## Cu2O in Pn-3m, Cu-site Cd, 1 in 16
PBEsol results
energy of substitution: 0.4 eV

## TiRuGe in P4/nmm, Zn substituting for Ge, 1 in 8
vdW-DF-cx results
remark: doubtful: it includes the strain energy of another functional's geometry
energy of substitution: 1.5 eV

## GeSi5C5Sn in P3m1, Si-site Ga (site 1 of 5), 1 in 15
LDA results
remark: doubtful: it includes the strain energy of another functional's geometry
energy of substitution: 0.2 eV

## wurtzite SiC, C-site As, under +1.5% of biaxial strain in the (0001) plane, 1 in 18
RPBE+D3 results
remark: doubtful: it includes the strain energy of another functional's geometry
energy of substitution: 4.0 eV

## C15 ScNi2, Sc-site Ta, 1 in 8
optB88-vdW results
remark: doubtful: it includes the strain energy of another functional's geometry
energy of substitution: 1.2 eV

## Ga2Te5 in I4/m, Ga-site Ge, 1 in 8
PBE+D3(BJ) results
remark: doubtful: it includes the strain energy of another functional's geometry
energy of substitution: 1.0 eV

## 2H-WSe2, Se-site S, 1 in 16
r²SCAN results
remark: doubtful: it includes the strain energy of another functional's geometry
energy of substitution: -0.4 eV

## MoAlB MAB phase in Cmcm, B-site C, 1 in 10
r²SCAN results
energy of substitution: 2.6 eV